When H_i defect in amorphous In-Sn oxide, cation ratio In:Sn = 9:1 (E_F at the CBM, referenced to ½H2) is calculated with r²SCAN (remark: a learned potential made the glass; not checked against measurements), the standard deviation over samples of the formation energy at the most stable site (charge +1) is 0.16 eV and the standard deviation over samples of the formation energy at the most stable site (charge -1, counting only the hydride at -1) is 0.18 eV.